First-principles data

Calculations on LaMoN₃ [No. 15] with r2SCAN yield a ΔHf of -1.1 eV atom⁻¹.

With r2SCAN, we obtain for CaTe₂O₅ [No. 60] a G of 21 GPa and an elastic modulus of 55 GPa.

Calculations on CuMn₂CrO₆ [No. 12] with r2SCAN yield a volume per atom of 12 Å³ per atom.

With PBEsol, we obtain for AcZrO₂N [No. 62] a calculated smallest direct gap of 1.28 eV.

Calculations on Ti₃Mo₂SiC₄ [No. 194] with r2SCAN yield a volume per atom of 11 Å³ per atom.

With r2SCAN, we obtain for IrPt₃Sb₄ [No. 164] a ΔHf of -0.4 eV atom⁻¹.

With r2SCAN, we obtain for In₂Mo₅O₁₀ [No. 2] a calculated smallest direct gap of 0.49 eV.

Calculations on CsPaAs2 [P63/mmc] with r2SCAN yield a bulk elastic modulus of 41 GPa.

With B3LYP, we obtain for CaCd₁₁Zn₁₁BeO₂₄ [No. 1] a calculated energy band gap of 2.2 eV.

Calculations on Sc₃ZrNbSnB₈Bi [No. 156] with r2SCAN yield a magnetization M of 0.0 μ_B/atom.

Calculations on H at an interstitial site (Hᵢ) in MgGeO₃ ilmenite with the study of a defect in DD-RSH-CAM (with r2SCAN's lattice and size correction) yield a DD-RSH-CAM donor ionization energy of 1.28 eV, a DD-RSH-CAM acceptor ionisation energy of the defect, measured from the valence band edge of 6.58 eV, a depth of the deepest CTL from the closest band edge (DD-RSH-CAM functional) of 1.28 eV and a ΔE_form(H_i, q = +1, EF = E_VBM) from DD-RSH-CAM with a H₂(g) reservoir of -3.51 eV.

Calculations on Mg₂HfZrO₆ [No. 146] with r2SCAN yield a mass density of 6.02 g/cm³, an energy relative to the most stable decomposition products of 40 meV atom⁻¹ and a cohesive energy of the solid of 6.66 eV atom⁻¹.

Calculations on Sb₂O₅ [No. 14] with HSE06 yield a ΔHf of -1.2 eV atom⁻¹. When Sb2O5 (C2/c) is measured, the formation enthalpy is -971.9 kJ/mol, or -1.439 eV/atom (298 K).

Calculations on LaPd6Ag [P4/mmm] with r2SCAN yield a magnetization M of 0.0 μ_B/atom.

With vdW-DF3-opt2, we obtain for ZrTiSe4 [P2/m] a ΔHf of -1.2 eV atom⁻¹.

Calculations on LaGa₆(010) surface [No. 63] with r2SCAN yield a surface energy of 0.7 J/m².